First-principles data

Cu(110) surface carrying 11.2 adsorbed sulfur atoms per nm², with no termination before adsorption, 0.72 nm² slab cell / r2SCAN+rVV10 (remark: a rebuilt layer, which a real surface needn't reach; from a provisional projection) / average ICOHP of the intact Cu–Cu back bonds before surface modification, for a lifted surface Cu that binds 3 added S -0.90 eV / bond-averaged ICOHP of the back bonds to Cu left intact by the modification (modified surface, outwardly displaced surface Cu bound to 3 added S) -0.44 eV